DFT results

Formula, Space group, Functional, Remark, Energy of mixing from GeO2 and SiO2 in the P42/mnm structure [meV/atom]
Si3GeO8, Immm, RPBE, doubtful: it includes the strain energy of another functional's geometry, 26.88
SiGe3O8, Immm, DFT (PBE), doubtful: it includes the strain energy of another functional's geometry, 16.52